DFT results

Calculations on BaGa3Sn2 intermetallic (space group P-3m1) with rVV10 (remark: doubtful: it includes the strain energy of another functional's geometry) yield an energy of mixing from BaSn5 and BaGa5 in the P6/mmm structure of -3.769 meV/atom.
With WC, we obtain for BaGa4Sn intermetallic (space group P3m1) (remark: doubtful: it includes the strain energy of another functional's geometry) an energy of mixing from BaSn5 and BaGa5 in the P6/mmm structure of 22.41 meV/atom.